Simulation summary

Formula	Symmetry	Method	Fermi-level density of states g(EF) in the presence of SOC [per eV per atom]
trigonal Np2AsON	P3m1, #156	DFT (r2SCAN)	0.21
tetragonal SrMnIrGe2	I-4m2, #119	DFT (r2SCAN)	0.37
MgMnSb	P4/nmm	DFT (r2SCAN)	0.33
Ba3In4Bi2	C2/m	r2SCAN+rVV10	0.22